Computed values

tetragonal PrTeCl [P4/nmm, #129] was studied in PBEsol+D3(BJ), where its net moment equals 0.69 μB/atom.